| formula | symmetry | functional | remark | energy of mixing from ScSbSe and ScBiSe in the P4/nmm structure [meV/atom] |
|---|---|---|---|---|
| Sc4Bi3SbSe4 | I4mm | SCAN | doubtful: it includes the strain energy of another functional's geometry | 2.799 |